A thin (0001)-oriented layer of tantalum digermanide (TaGe2) (thickness ~11 Å, Si replacing the outermost Ge atoms) was studied in GGA-PBE, where its electronic density of states near the Fermi level (within about 0.2 eV) equals 0.669 states/eV per atom.
a (110)-oriented zinc-blende silicon carbide surface (9.2 Å film with H-terminated surfaces) was studied in HSE06@PBE, where its E_vac − E_CBM equals 2.7 eV.
hexagonal MnNiP [P-62m, No. 189] was studied in GGA-PBE, where its electronic density of states near the Fermi level (within about 0.4 eV) equals 0.631 states/eV per atom, its spin polarization ratio near the Fermi energy equals -48.47 % and its maximum site-projected spin moment equals 2.203 μB.
rhombohedral Ta2NbN3 [R32, No. 155] was studied in GGA-PBE, where its atomic volume equals 11 Å^3/atom.